Computed values

* Ca2LaZn4 [Immm]: r²SCAN 400–700 nm absorption cross section per volume of a sphere in water in the small-particle limit 35 μm²/μm³, 700–1350 nm absorption cross section per volume of a sphere in water in the small-particle limit 4.7 μm²/μm³
* V2GaN [R3m]: r²SCAN 400–700 nm absorption cross section per volume of a sphere in water in the small-particle limit 13 μm²/μm³, 700–1350 nm absorption cross section per volume of a sphere in water in the small-particle limit 5.4 μm²/μm³